Simulation summary

We ran HSE06 with spin-orbit coupling where it matters, averaged at 300 K, over all directions on tetragonal AgBe2AlTe4 (I-4, tetragonal) and found that its average hole effective mass (HSE06) is 0.49 m0. When the Zr$_{3}$RuO (1 3 0) surface (Cmcm) is calculated with LDA, the work function is 4.1 eV. When BaPb$_{2}$H$_{2}$(CO$_{3}$)$_{2}$ (R$\bar{3}$m) is calculated with HSE06, the calculated electronic band gap is 4.2 eV. When the SrPtSi (4 1 2) surface (P2$_{1}$3) is calculated with r2SCAN, the surface energy is 1.2 J/m². We ran r2SCAN+rVV10 on Cr$_{8}$Ru (I4/mmm) and found that its bulk modulus is 137 GPa. We ran r2SCAN on the (101) surface of Ho2InSe (Cmcm) and found that its work function is 3.5 eV. When the MgZrMo$_{3}$O$_{12}$ (0 1 0) surface (Pna2$_{1}$) is calculated with the study of adsorption in HSE06+D4 (starting from r2SCAN's structures), the adsorption energy E$_{ads}$ of OH calculated using HSE06 with the D4 dispersion correction is 1.39 eV. We ran r2SCAN on Cu$_{5}$Ag$_{3}$ (P4/mmm) and found that its theoretical density is 9.75 g/cm³, its formation energy with respect to competing phases is 54 meV atom⁻¹, its energy of cohesion is 3.46 eV per atom and its electronic density of states at the Fermi level N(E$_{F}$) is 0.29 per eV per atom. We ran r2SCAN+rVV10 on the HfBe$_{2}$ (10$\bar{1}$2) surface (P6/mmm) and found that its work function is 4.0 eV. We ran r2SCAN on Ti$_{3}$GeC$_{2}$ (P6$_{3}$/mmc) and found that its net magnetic moment μ is 0.0 μB/atom. We ran r2SCAN on a $\mathrm{Zn_{i}}$ center in Al$_{3}$O$_{3}$N (R$\bar{3}$m) and found that its insertion voltage for a single Zn atom is -4.30 V, its volume occupied by a single inserted Zn atom is 21.4 Å3 and its change in total magnetic moment of the cell on adding one Zn atom is 0.00 μB. We ran r2SCAN on the LaAc$_{4}$Pt$_{4}$ (0 0 1) surface (C2/m) and found that its work function is 2.6 eV. When GdMg$_{2}$Ir (Cmcm) is calculated with r2SCAN, the atomic volume is 22 A^3/atom. We ran r2SCAN+rVV10 on Sc$_{4}$As$_{3}$Te (Cmmm) and found that its shear modulus μ is 60 GPa and its tensile modulus is 146 GPa. We ran PBEsol on the (100) surface of Ti5N2 (C2/c) and found that its work function is 3.8 eV. We ran r2SCAN on the Sc$_{12}$MgCo$_{5}$ (1 1 0) surface (Immm) and found that its work function is 3.2 eV.